Calculated properties

Compound	Space group	Case	Method	Remark	Result
Fe2IrRh3Pt3	Cm	-	DFT (PBEsol)	not the ground state	volume 13.7 Å³/atom
Pd₆AuAg	P4/mmm	-	PET-MAD-S 1.6 (machine-learned potential)	-	energy of formation -0.02 eV/atom
Ti3FeCu	Fmmm	-	EAM (force field)	-	lowest optical phonon at the zone centre (negative if imaginary) -65.19 cm⁻¹
V₉Se₈	P1	-	DFT (PBEsol)	-	energy of formation -0.73 eV/atom
Ti₄IrCo	P4/mmm	+3.6% shear deformation between [100] and [001]	DFT (PBEsol)	-	density of states within about 0.2 eV of the Fermi level 0.631 states/eV per atom; spin polarisation near the Fermi level 1.96 %; energy relative to the unstrained cell 5.274 meV/atom; shear stress 3.304 GPa
Ga₄NP₂Sb	P3m1	-	r2SCAN+rVV10	doubtful: it includes the strain energy of another functional's geometry	energy of formation -0.18 eV/atom
Ca₃Al₃Sn₂VO₁₄	P321	-	hybrid DFT (HSE06)	-	energy of formation -2.57 eV/atom
HfZrSe₁₀	Amm2	biaxially strained by -3.6% in the (001) plane	r2SCAN+D3(BJ)	-	longest distance from Hf to its first shell of neighbours 2.717 Å; strain normal to the (001) plane 1.238 %